1. monoclinic CaCoN₃ (space group C2/m): r2SCAN meta-GGA calcium phonon band centre 200 cm^-1, cobalt phonon band centre 258 cm^-1, nitrogen phonon band centre 562 cm^-1
2. CuMn4AlSe8 (space group F-43m): r2SCAN meta-GGA copper phonon band centre 129 cm^-1, manganese phonon band centre 170 cm^-1, aluminum phonon band centre 281 cm^-1, selenium phonon band centre 134 cm^-1
3. spinel CdIn₂O₄ (space group Fd3̄m): r2SCAN meta-GGA cadmium phonon band centre 127 cm^-1, indium phonon band centre 175 cm^-1, oxygen phonon band centre 421 cm^-1
4. trigonal CuCoGaF₆ (space group P3̄1c): r²SCAN+U centroid of the phonon DOS 260 cm^-1, Debye temperature Θ_D based on the mean phonon frequency ⟨ω⟩ 499 K, largest phonon band gap 9 cm^-1, ZPVE 48.4 meV per atom, constant-volume specific heat capacity at 298 K 0.628 J g⁻¹ K⁻¹
5. AuRhS2 (space group C2/c): r2SCAN meta-GGA gold phonon band centre 76 cm^-1, rhodium phonon band centre 201 cm^-1, sulfur phonon band centre 320 cm^-1
6. Ba3CaIrO6 (space group R-3c): r2SCAN meta-GGA centroid of the phonon DOS 264 cm^-1, Debye temperature Θ_D based on the mean phonon frequency ⟨ω⟩ 506 K, largest phonon band gap 20 cm^-1, ZPVE 49.0 meV per atom, constant-volume specific heat capacity at 298 K 0.316 J g⁻¹ K⁻¹
7. rhombohedral ordered Hg₀.₂Cd₀.₈Te (space group R3m): r²SCAN+rVV10 mercury phonon band centre 59 cm^-1, cadmium phonon band centre 95 cm^-1, tellurium phonon band centre 107 cm^-1
8. tetragonal In₂TeSe₄ (space group I4/m): r²SCAN+rVV10 indium phonon band centre 120 cm^-1, tellurium phonon band centre 93 cm^-1, selenium phonon band centre 138 cm^-1